{"formula": "ordered Sc₀.₈In₀.₂N", "sg": "I4/mmm", "case": "+2% uniaxial strain along [110]", "xc": "GGA-PBEsol", "average transverse strain [%]": -0.451}
{"formula": "ordered Mg₀.₅Zn₀.₅O", "sg": "R3m", "xc": "GGA-PBEsol", "low-frequency dielectric constant": 7.6}